Computed values

compound	system	functional	remark	result
a-InGaZnO$_4$ (low density, 4.75 g/cc)	O atom (bonded to 1 Ga and 2 Zn; 3.72 Å from the defect) at interstitial H (charge +1; as a hydroxyl; nearest metals Ga at 2.4 Å, Ga at 2.6 Å, Zn at 2.7 Å, Zn at 2.9 Å and In at 3.2 Å)	HSE06 on r2SCAN geometries	such values missed their lab check; a learned potential made the glass	¹⁷O quadrupole coupling constant (C_Q) 5.86 MHz
short-circuited Al/KNbO$_3$/Al heterostructure (tetragonal P4mm film, all layers (001)-oriented)	17 cation planes thick, ending in KO, fcc Al strained to fit the film, abrupt single-domain model	r2SCAN+rVV10	not checked against measurements	mean bulk cation–anion polar displacement along the out-of-plane direction 0.14 angstrom
clean (001) face of ZrO$_2$ in the monoclinic phase	surface Zr atom (bonded to 5 O; 0.9 Å below the surface's top heavy atom; one of 4 alike)	PBEsol ΔSCF on r2SCAN+rVV10 geometries	its lab check passed, but had no case like this; the surface is metastable, as it has a lower form; its calibration, in a metal, may not carry over; less sure for a transition metal in a compound	Zr 3d5/2 core ionization energy (vacuum-level reference, calibrated using one measured peak) 186.89 eV
amorphous SiO2 with 4.1 OH per nm²	reaction O-H* + MoO2Cl2 → O-MoO2Cl* + HCl at a full inhibitor layer of acetic acid (bound by AcOH + OH* → C2H3O2* + H2O; 3.4 per nm²), 1.45 nm² cell, gas at 10 Pa	transition-state theory on ωB97M-V//r2SCAN+rVV10	not checked against measurements; one patch of a glass that a learned potential made; the slab has a lower form; with estimated vibrations	Arrhenius activation energy at 400 °C, relative to the adsorbed state 1.42 eV; log10[k(400 °C)/s⁻¹] for the adsorbed precursor state reacting 2.6; log10(k$_{rev}$/s⁻¹) at 400 °C 7.7; log10 γ (γ = reaction probability per collision) at 400 °C -9.3